Au1 Ba1 Ge1 In2 (I4mm, No. 107), neutral In monovacancy, supercell of 25 atoms | r²SCAN | density of states N(E) averaged over approximately E_F ± 0.4 eV 0.325 states/eV per atom
Fe2 O6 Sc1 Sn1 (R3, No. 146), Sn-site Bi, substitution level 1/4 | DFT-LDA | density of states N(E) averaged over approximately E_F ± 0.4 eV 0.650 states/eV per atom | spin polarization near E_F 1.87 % | net magnetic moment of the simulation cell (spin only) 0.201 Bohr magnetons | largest atomic spin magnetic moment 3.549 Bohr magnetons
Ga1 Mn1 Ni1 Ru1 (F4̄3m, No. 216) | HSE | density of states N(E) averaged over approximately E_F ± 0.4 eV 0.301 states/eV per atom | spin polarization near E_F 23.71 % | largest atomic spin magnetic moment 3.988 Bohr magnetons
Au1 Sn3 Sr3 (P1̄, No. 2), neutral Sr monovacancy (7-fold site), supercell of 28 atoms | HSE | density of states N(E) averaged over approximately E_F ± 0.4 eV 0.321 states/eV per atom
Ag1 Ba2 Sb4 Zn3 (C222, No. 21), Sb-site Pb (site 1 of 3), substitution level 1/12 | HSE | density of states N(E) averaged over approximately E_F ± 0.4 eV 0.207 states/eV per atom
C7 Nb2 P1 Si2 Ta4 (P3m1, No. 156), far configuration | r2SCAN+SOC | density of states N(E) averaged over approximately E_F ± 0.4 eV 0.404 states/eV per atom
Bi1 Cu1 Pd6 (P4/mmm, No. 123), neutral Pd antisite on the Bi site, supercell of 32 atoms | DFT-LDA | density of states N(E) averaged over approximately E_F ± 0.4 eV 1.003 states/eV per atom
Al3 Pd1 (Pnma, No. 62), neutral Al monovacancy (site 1 of 2), supercell of 32 atoms | r²SCAN | density of states N(E) averaged over approximately E_F ± 0.4 eV 0.281 states/eV per atom
Al1 Rh6 V1 (P4/mmm, No. 123), neutral H in an interstitial position, supercell of 32 atoms | GGA-PBEsol | density of states N(E) averaged over approximately E_F ± 0.4 eV 0.778 states/eV per atom
corundum V2O3 (R-3c), Co substituting for V, 1 in 16 | r²SCAN | density of states N(E) averaged over approximately E_F ± 0.4 eV 0.494 states/eV per atom | spin polarization near E_F 89.12 % | net magnetic moment of the simulation cell (spin only) 30 Bohr magnetons | largest atomic spin magnetic moment 1.662 Bohr magnetons
Ge1 Ru4 Sn1 Zn2 (P4/mmm, No. 123), Sn-site Sb, substitution level 1/4 | HSE | density of states N(E) averaged over approximately E_F ± 0.4 eV 0.619 states/eV per atom
TiPt6Ga (P4/mmm), neutral Ga-on-Pt antisite (next to 2 Ga, 8 Pt and 2 Ti), 32-atom cell | GGA-PBEsol | density of states N(E) averaged over approximately E_F ± 0.4 eV 0.360 states/eV per atom
As1 Ca1 P1 Pd2 (I4mm, No. 107), As-site Sn, substitution level 1/9 | r2SCAN+SOC | density of states N(E) averaged over approximately E_F ± 0.4 eV 0.393 states/eV per atom
Fe1 Sc2 Si2 (C2/m, No. 12), Si-site Pb (3-fold site), substitution level 1/12 | HSE | density of states N(E) averaged over approximately E_F ± 0.4 eV 0.375 states/eV per atom
Au1 Hf4 Zn3 (Pmm2, No. 25), Hf-site Sc (next to 2 Au, 6 Hf and 5 Zn), substitution level 1/16 | r²SCAN | density of states N(E) averaged over approximately E_F ± 0.4 eV 0.784 states/eV per atom
AgSb (P21/m) | GGA-PBEsol | density of states N(E) averaged over approximately E_F ± 0.4 eV 0.437 states/eV per atom
Nb2 Pt1 S8 Sn1 (Pm, No. 6) | r²SCAN | density of states N(E) averaged over approximately E_F ± 0.4 eV 0.313 states/eV per atom
C3 Nb5 W1 (P3m1, No. 156) | r²SCAN | density of states N(E) averaged over approximately E_F ± 0.4 eV 0.391 states/eV per atom
LaCoC (P42/mmc), Gd substituting for La, 1 in 8 | r²SCAN (remark: doubtful: the cells may be in different spin or electronic states, so their differences needn't come from the stated change) | density of states N(E) averaged over approximately E_F ± 0.4 eV 0.531 states/eV per atom | net magnetic moment of the simulation cell (spin only) 13.56 Bohr magnetons
Ti5Ta3C4 (R3m), neutral Ti vacancy (site 3 of 3), 24-atom cell | HSE | density of states N(E) averaged over approximately E_F ± 0.4 eV 0.419 states/eV per atom
Pt1 Rh5 (P6̄2m, No. 189), neutral Rh monovacancy (next to 2 Pt and 10 Rh), supercell of 36 atoms | GGA-PBEsol | density of states N(E) averaged over approximately E_F ± 0.4 eV 1.685 states/eV per atom
MoSi2-type Ti2Pd (I4/mmm) | GAM | density of states N(E) averaged over approximately E_F ± 0.4 eV 0.845 states/eV per atom
perovskite Ti₃AlC, Al-site As, with 25% arsenic | GGA-PBEsol | density of states N(E) averaged over approximately E_F ± 0.4 eV 0.684 states/eV per atom
FeAl6 (Cmcm), Sn substituting for Fe, 1 in 4 | r²SCAN | density of states N(E) averaged over approximately E_F ± 0.4 eV 0.405 states/eV per atom
rocksalt GaTe, Te-site I, substitution level 1/16 | HSE12s | density of states N(E) averaged over approximately E_F ± 0.4 eV 0.365 states/eV per atom
Cu1 Si1 Y1 (P4/nmm, No. 129) | r²SCAN | density of states N(E) averaged over approximately E_F ± 0.4 eV 0.337 states/eV per atom
Al1 C4 Zr6 (P2₁/m, No. 11), neutral C monovacancy (site 1 of 2), supercell of 44 atoms | r2SCAN+SOC | density of states N(E) averaged over approximately E_F ± 0.4 eV 0.377 states/eV per atom
Al3 Au2 Y3 (P31m, No. 157), Au-site Pd, substitution level 1/6 | HSE12s | density of states N(E) averaged over approximately E_F ± 0.4 eV 0.510 states/eV per atom
Ir1 Pd7 (Fm3̄m, No. 225), Ir-site Co, substitution level 1/4 | r²SCAN (remark: doubtful) | density of states N(E) averaged over approximately E_F ± 0.4 eV 1.317 states/eV per atom
Y6Cu4AgAu (I4/mmm) | HSE | density of states N(E) averaged over approximately E_F ± 0.4 eV 0.529 states/eV per atom | maximum phonon frequency at Γ (simulation cell) 166.5 1/cm | mixing enthalpy with respect to P4/mmm Y₃Cu₂Au and P4/mmm Y₃Cu₂Ag -1.598 meV/atom
L21 TiPd₂Al, Ti-site Mo, substitution level 1/8 | BEEF-vdW | density of states N(E) averaged over approximately E_F ± 0.4 eV 0.808 states/eV per atom
Ag10 Al1 Cd1 (C2/m, No. 12) | WC | density of states N(E) averaged over approximately E_F ± 0.4 eV 0.277 states/eV per atom